| Compound | Case | Functional | Remark | Transition level above valence band of 4H-SiC (+2/+1) [eV] | Transition level above valence band of 4H-SiC (+1/0) [eV] | Transition level above valence band of 4H-SiC (0/-1) [eV] | Transition level above valence band of 4H-SiC (0/-2) [eV] | Transition level above valence band of 4H-SiC (-1/-2) [eV] |
|---|---|---|---|---|---|---|---|---|
| C on Si's site near the interface of nitrided SiO2 on the polar faces of 4H-SiC | 5.8 Å from interface 1 into the 4H-SiC, Si-face (0001) 4H-SiC in contact with nitrided SiO2 | TASK | one site in one model; one charge is only metastable; the same calculation in HSE06 missed its lab check | -0.56 | -0.31 | 3.12 | 3.07 | 3.02 |